{"formula": "diamond cubic Si", "sg": "Fd3̄m", "case": "Hᵢ–Au_Si center, charge +1, spin 1/2, about C1 symmetry, nucleus: Au with 1 H at 1.73 Å and 4 Si at 2.36 to 2.60 Å, part of the defect, 2.49 Å from the atom with the most spin", "xc": "r²SCAN on HSE06 geometries", "remark": "transition-metal guests' couplings missed their lab check; rough, as it's sensitive to the k-mesh", "isotropic hyperfine parameter a for ¹⁹⁷Au [MHz]": -33.6, "axial hyperfine constant b of the ¹⁹⁷Au nucleus (where A∥ = a + 2b) [MHz]": 16.3}
{"formula": "quartz (SiO₂)", "sg": "P3₂21", "case": "Au_Si, charge +1, spin 1, about C1 symmetry, nucleus: Au with 4 O at 1.87 to 1.89 Å, part of the defect and with the most spin", "xc": "DD-PBE0 on HSE06 geometries", "remark": "transition-metal guests' couplings missed their lab check; the orbital term is left out, and may be large", "isotropic hyperfine parameter a for ¹⁹⁷Au [MHz]": -93.2, "axial hyperfine constant b of the ¹⁹⁷Au nucleus (where A∥ = a + 2b) [MHz]": 3.03}
{"formula": "β-Si₃N₄", "sg": "P6₃/m", "case": "Auᵢ, charge -2, spin 1/2, about Cs symmetry, nucleus: Au with 4 Si at 2.54 to 2.68 Å and 7 N at 2.65 to 2.88 Å, part of the defect, 2.68 Å from the atom with the most spin", "xc": "PBEsol on HSE06 geometries", "remark": "transition-metal guests' couplings missed their lab check; this charge is never the stable one", "isotropic hyperfine parameter a for ¹⁹⁷Au [MHz]": 238, "axial hyperfine constant b of the ¹⁹⁷Au nucleus (where A∥ = a + 2b) [MHz]": 3.14}